cubic GaCr3 (space group #225)
functional: DFT (r2SCAN)
mean Bader basin volume (Cr): 12.8 Å³
mean Bader basin volume (Ga): 15.7 Å³

C15H15F3N4O2 (space group P-1)
functional: r²SCAN+rVV10
mean Bader basin volume (C): 9.2 Å³
mean Bader basin volume (H): 5.6 Å³
mean Bader basin volume (O): 17.2 Å³
mean Bader basin volume (N): 12.9 Å³
mean Bader basin volume (F): 15.2 Å³